First-principles data

Within r2SCAN meta-GGA, tetragonal MgIn2Al (space group P4mm, #99) is found to have an interband part of Im ε(ω) at a photon energy of 3 eV of 3.9 and an interband part of Im ε(ω) at a photon energy of 5 eV of 0.82.
orthorhombic Ca3Cu4Zn4 (space group Immm, #71) was studied in r2SCAN meta-GGA, where its unscreened plasma frequency equals 5.40 eV, its rms Fermi velocity ⟨v_F²⟩^(1/2) equals 6.78 ×10⁵ m/s, its ρλ equals 12.2 ×10⁻¹⁶ Ω m², its minimum plasma frequency equals 5.15 eV, its maximum plasma frequency equals 5.78 eV and its resistivity × MFP along the best axis equals 10.6 ×10⁻¹⁶ Ω m².
rhombohedral PdSc3O6 (space group R-3, #148) was studied in r2SCAN meta-GGA, where its G equals 69.3 GPa, its Young modulus equals 184 GPa, its Poisson's ratio equals 0.33, its density ρ equals 4.69 g/cm³, its K equals 176 GPa and its universal anisotropy index A^U equals 0.13.
monoclinic K6AlP3 (space group P21/m, #11) was studied in r²SCAN+rVV10 shifted to the HSE06 gap, where its calculated excess of the optical onset over the energy gap equals 0.52 eV, its direct absorption onset at α = 10 μm⁻¹ equals 2.34 eV, its direct absorption coefficient at 589 nm equals 3.6 per μm and its theoretical maximum power conversion efficiency of a 0.5 μm thick solar cell from direct absorption equals 18.7 %.
Within r2SCAN meta-GGA, tetragonal Sc4HfAl5 (space group P4/mmm, #123) is found to have a C11 of 128 GPa, a C12 of 64.4 GPa, a C13 of 71.7 GPa, a C33 of 120 GPa, a C44 of 90.5 GPa and a C66 of 64.4 GPa.
Mg3Pd2Ga4 (space group C2/m) was studied in r2SCAN meta-GGA, where its interband part of Im ε(ω) at a photon energy of 0.5 eV equals 80, its interband part of Im ε(ω) at a photon energy of 0.75 eV equals 54, its interband part of Im ε(ω) at a photon energy of 1 eV equals 39, its interband part of Im ε(ω) at a photon energy of 1.25 eV equals 35, its interband part of Im ε(ω) at a photon energy of 1.5 eV equals 26 and its interband part of Im ε(ω) at a photon energy of 2 eV equals 24.
Within r²SCAN+rVV10, rhombohedral Cs3CdIn3Br8 (space group R-3m, #166) is found to have a formation enthalpy of -1.3 eV per atom.
NaTlSrF6 (space group P-31c) was studied in r2SCAN meta-GGA, where its average electron effective mass equals 0.88 m_0.
ScZr5Ru4 (space group P4/mmm) was studied in r2SCAN meta-GGA, where its wavelength of the reflectance dip equals 440 nm and its dip reflectivity R_dip equals 48 %.
monoclinic BaCa3Zn (space group P21/m, #11) was studied in r2SCAN meta-GGA, where its shortest Zn–Zn distance equals 2.56 Å, its d_NN(Ca–Zn) equals 3.17 Å and its d_NN(Ba–Ca) equals 4.15 Å.
Within HSE06 hybrid DFT, Ba2AgSb2 (space group C2/m) is found to have a calculated minimum direct energy gap of 0.30 eV, a calculated E_g^SOC of 0.23 eV and a calculated minimum direct band gap with spin-orbit coupling of 0.29 eV.
cubic MgPtGe (space group F-43m, #216) was studied in r2SCAN meta-GGA, where its unscreened plasma frequency equals 7.34 eV, its rms Fermi velocity ⟨v_F²⟩^(1/2) equals 9.40 ×10⁵ m/s and its ρλ equals 8.78 ×10⁻¹⁶ Ω m².